Simulation summary

Compound & Space group & System & Functional & Remark & Result \\
\hline
Ga$_{6}$RhSr$_{2}$ & P$\bar{3}$m1 & (10$\bar{1}$0) facet, thickness t = 20.8 Å & TM & - & E$_{vac}$ − E$_{F}$ 2.70 eV \\
AuNiSbSn & P3m1 & (11$\bar{2}$0) facet, thickness t = 4.1 Å & optB86b-vdW & - & E$_{vac}$ − E$_{F}$ 4.40 eV \\
Al$_{9}$CaIr$_{2}$ & P6/mmm & Cu-on-Ir substitution (CuIr), Cu doping level: 25% & HISS & - & density of states within about 0.4 eV of the Fermi energy 0.198 states/eV per atom \\
Zr5S2 & C2/c & - & DFT (PBEsol) & - & Debye temperature Θ$_{D}$ from the average sound velocity 322.6 K \\
In$_{2}$SeTe & - & neutral In monovacancy (VIn) (next to 1 In and 3 Te) in a sheet, 36-atom simulation cell & r2SCAN meta-GGA & - & distance between the outermost atomic planes 5.574 Å; mean outward NN displacement Δr around the defect -0.765 Å; maximum displacement of a host atom from its unrelaxed position 1.100 Å \\
Ta4NbC5 & I4/m & (001) surface, 4.4 Å film & r2SCAN meta-GGA & doubtful & density of states within about 0.2 eV of the Fermi energy 0.299 states/eV per atom \\
Mg8In & I4/mmm & neutral Mg vacancy (next to 1 In and 11 Mg), 27-atom cell & OFR2 & - & density of states within about 0.4 eV of the Fermi energy 0.427 states/eV per atom \\
L12 Ir$_{3}$Ta & Pm$\bar{3}$m & (311) facet, thickness t = 4.7 Å & HSE06 hybrid DFT & - & calculated energy band gap 0.00 eV \\